Calculated properties

formula, space group, theory, result
K6TeBr4, Cmcm, r2SCAN+rVV10, mean Bader basin volume (K) 23.3 Å³; mean Bader basin volume (Te) 70.2 Å³; mean Bader basin volume (Br) 48.6 Å³
Li2Cd3(SeO3)4, P-1, r2SCAN, "electrons per atom (filled shells, Cd 4d) 9.9; band centre from the valence band top (filled shells, Cd 4d) -6.50 eV; electrons per atom (filled shells, Se 4p) 2.1; band centre from the valence band top (filled shells, Se 4p) -4.79 eV; electrons per atom (filled shells, O 2p) 5.0; band centre from the valence band top (filled shells, O 2p) -2.75 eV"